DFT results

Q: What does LAK on r2SCAN geometries give for SnO$_2$ (tetragonal, P42/mnm) with 3.12% S occupancy of the O site (1.7×10²¹ cm⁻³) (periodic array of neutral dopants, at the undoped r2SCAN lattice, site symmetry m, no spin-orbit coupling) (remark: not checked against measurements; another form is close in energy, and other methods may prefer it)?
A: The calculated E$_g$ between filled and empty bands (doped supercell, sampled k-points) is 1.999 eV.

Task: estimate the HSE06 on r2SCAN geometries result for monoclinic β-Ga$_2$O$_3$ (C2/m) with 4.17% of the Ga atoms replaced by B (1.6×10²¹ cm⁻³) (neutral impurity under periodic boundary conditions, site surrounded by 4 O, site-symmetry group m (C$_s$), cell held at the undoped r2SCAN lattice, without spin-orbit coupling) (remark: not checked against measurements; another form is close in energy, and other methods may prefer it; other states lie between the host-like edges).
Answer: calculated E$_g$ between filled and empty bands (doped supercell, sampled k-points) 3.978 eV

Q: What does r²SCAN give for 4H-SiC:Sn (P63mc, [Sn] = 1.3×10²¹ cm⁻³, 2.78% of Si sites) (neutral dopants periodically arranged on hexagonal sites (4 C neighbors, symmetry 3m), undoped lattice constants from r2SCAN, SOC omitted) (remark: not checked against measurements; another form is close in energy, and other methods may prefer it)?
A: The calculated E$_g$ between filled and empty bands (doped supercell, sampled k-points) is 2.579 eV.

Q: What does TASK on r2SCAN geometries give for 4H-SiC (P63mc) with N on 6.25% of the Si sites (3.0×10²¹ cm⁻³) (periodic array of neutral dopants, site beside 4 C (quasi-cubic), at the undoped r2SCAN lattice, site symmetry m, no spin-orbit coupling) (remark: not checked against measurements; another form is close in energy, and other methods may prefer it)?
A: The calculated E$_g$ between filled and empty bands (doped supercell, sampled k-points) is 0.321 eV.

Q: What does r²SCAN give for SnO2 (P42/mnm) with Se on 2.08% of the O sites (1.1×10²¹ cm⁻³) (periodic array of neutral dopants, at the undoped r2SCAN lattice, site symmetry m, no spin-orbit coupling) (remark: not checked against measurements; another form is close in energy, and other methods may prefer it; other states lie between the host-like edges)?
A: The calculated E$_g$ between filled and empty bands (doped supercell, sampled k-points) is 1.325 eV.

Q: What does r²SCAN give for the 4H polytype of SiC (P6₃mc) in which tin occupies 0.781% of the carbon sites (3.8×10²⁰ dopants per cm³) (neutral dopants periodically arranged on hexagonal sites (4 Si neighbors, symmetry 3m), undoped lattice constants from r2SCAN, SOC omitted) (remark: not checked against measurements; another form is close in energy, and other methods may prefer it; other states lie between the host-like edges)?
A: The calculated E$_g$ between filled and empty bands (doped supercell, sampled k-points) is 1.544 eV.

Task: estimate the HSE06 on r2SCAN geometries result for monoclinic β-Ga$_2$O$_3$ (C2/m) with 4.17% of the Ga atoms replaced by Sb (1.6×10²¹ cm⁻³) (neutral impurity under periodic boundary conditions, site surrounded by 6 O, site-symmetry group m (C$_s$), cell held at the undoped r2SCAN lattice, without spin-orbit coupling) (remark: not checked against measurements; another form is close in energy, and other methods may prefer it).
Answer: calculated E$_g$ between filled and empty bands (doped supercell, sampled k-points) 1.905 eV